Calculated properties

An O atom (neighbours Ga at 1.80 Å (which has 4 O), Ga at 1.94 Å (5 O), Ga at 1.97 Å (3 O); 2.9 Å from the defect) at an O vacancy holding one H (charge 0; as H on metal; the missing O was bonded to 2 Ga and 2 Zn; nearest metals Ga at 1.9 Å, Zn at 2.1 Å, Ga at 2.1 Å, Zn at 3.2 Å and Ga at 3.2 Å) in a-Ga-Zn-O (cation ratio Ga:Zn = 2:1) was studied in HSE06 on r²SCAN geometries (remark: a learned potential made the glass; this form is never the stable one in HSE06), where its s-channel spin population in the atom's projector augmented-wave sphere equals 0.004 electrons and its p spin population ρp inside the atom's PAW sphere equals 0.046 electrons. An In atom (neighbours O at 2.07, 2.09, 2.12 and 2.40 Å; nearest metal Ga at 2.92 Å; 2.31 Å from the defect) with the most spin in its sphere at an O vacancy holding one H (charge 0; as H on metal; the missing O was bonded to 3 In; nearest metals In at 2.0 Å, In at 2.3 Å, In at 2.5 Å, In at 3.0 Å and In at 3.5 Å) in amorphous In-Ga-Zn oxide (In:Ga:Zn = 3:2:1) was studied in HSE06 on r²SCAN geometries (remark: a learned potential made the glass; it may ionize in a larger cell; this form is never the stable one in HSE06), where its s-channel spin population in the atom's projector augmented-wave sphere equals 0.092 electrons, its p spin population ρp inside the atom's PAW sphere equals 0.054 electrons and its local d spin magnetization in the PAW sphere equals 0.011 electrons.